Crystal & Symmetry & Method & Electron mass (in the ab plane) [m_e] & Electron mass (along c) [m_e] \\
\hline
NaAcRuH6 & P3m1 & r2SCAN & 0.67 & 0.83 \\